First-principles data

orthorhombic ordered Sn₀.₂₅Ge₀.₂₅Si₀.₅O₂ (Cmmm, No. 65) / SCAN (remark: doubtful: it includes the strain energy of another functional's geometry) / formation enthalpy -2.30 eV/atom
trigonal In₆P₃As₂Sb (P3m1, No. 156) / PW91 / average volume per atom 29.5 A^3/atom
trigonal Mg₃Si₂GeAs₆ (P31m, No. 157) / PBEsol / formation enthalpy -0.11 eV/atom
orthorhombic Co₂PdNi (Pmmm, No. 47) / PBEsol / net magnetization 1.19 μ_B/atom
cubic Pt₂MnGa (Fm3̄m, No. 225) / RPBE / D(E) averaged from about 0.2 eV below to about 0.2 eV above EF 0.504 states/eV per atom / Fermi velocity averaged over the Fermi surface 6.586 10⁵ m/s / spin polarization P close to the Fermi level -15.22 % / largest single-site spin moment (m_max) 3.739 Bohr magnetons
monoclinic Pb₃ZrTi₂O₉ (Cm, No. 8) / LDA / unit-cell parameter a 9.913 angstrom / b lattice parameter 5.567 angstrom / unit cell dimension c 6.896 angstrom / ρ_calc 8.315 g/cm^3 / mean nearest-neighbor separation 2.002 angstrom / β (conventional cell) 91.56 deg
MoSSe (Cm), -3.6% biaxial strain in the (100) plane / LAK / calculated direct gap Eg,dir 1.165 eV
hexagonal PbSnBi₂ (P6̄m2, No. 187) / PBE (remark: doubtful) / D(E) averaged from about 0.2 eV below to about 0.2 eV above EF 0.360 states/eV per atom